a 7-layer-thick WSe2 film stacked AbA-BcB-CaC-AbA-BcB-CaC-AbA (sites lettered from the bottom, anions in capitals) was studied in rev-vdW-DF2 (remark: not checked against measurements), where its lattice parameter fixed to that of the isolated monolayer equals 3.299 Å, its interlayer binding energy per unit area per interface equals 22.51 meV Å⁻², its electrostatic potential step Δφ across the slab (vacuum above minus below) equals -323.4 mV and its out-of-plane 2D polarization (positive upward) equals -2.863 pC/m. Within optB86b-vdW, a parallel bilayer of BN sliding from Ab Bc to Ab Ca stacking (at -1% biaxial strain, sites lettered from the bottom, anions in capitals) (remark: not checked against measurements) is found to have an a (fixed at the monolayer value for the given strain) of 2.485 Å, a change in the electrostatic potential offset (upper vacuum plateau minus lower) of -265.3 mV, a switchable 2D polarisation (half the magnitude of the change in vertical dipole per unit area) of 1.174 pC/m, a monolayer 2D elastic constant C11 of 308.2 N/m and a monolayer 2D elastic constant C12 of 76.3 N/m. a 3-layer stack of WS2 in AbA BaB AbA stacking (sites lettered from the bottom, anions in capitals) was studied in optB86b-vdW (remark: not checked against measurements), where its lattice parameter fixed to that of the isolated monolayer equals 3.168 Å, its interlayer binding energy per unit area per interface equals 25.30 meV Å⁻², its electrostatic potential step Δφ across the slab (vacuum above minus below) equals 0.0 mV and its out-of-plane 2D polarization (positive upward) equals 0.000 pC/m.